G0W0+BSE run on CsHgAlCl6 [P312] finished: binding energy E_b of the lowest-energy direct exciton = 1.413 eV, energy of the lowest optically active exciton = 4.319 eV, refractive index at 589 nm including excitonic effects = 1.704
SCAN0 run on GaAsO₄ [C222₁] finished: calculated E_g^dir = 6.668 eV